Calculated properties

| crystal | symmetry | case | functional | result |
|---|---|---|---|---|
| Al1 Ga1 S1 Te1 | P3m1 | -1.6% (0001) biaxial strain | PBEsol on HSE06 bands + SOC | spherically averaged electron mobility μn (300 K) 52.04 cm²/(V s); average electron mobility in the strained plane at 300 K 47.98 cm²/(V s); electron mobility μe normal to the strain plane at 300 K 60.16 cm²/(V s) |
| Ca3 N6 W2 | I4/mmm | -2.4% (001) biaxial strain | PBEsol | near-Fermi-level density of states (DOS, window half-width ≈ 0.4 eV) 0.103 states/eV per atom; strain energy Es 17.22 meV per atom; mean in-plane stress σ∥ (positive = tensile) -8.685 GPa |
| Ba1 O3 Pd1 | P63mc | - | vdW-DF-C09 | volume 14.5 Å³/atom |
| HfNb2Au | P4/mmm | - | r²SCAN | volume 18.7 Å³/atom |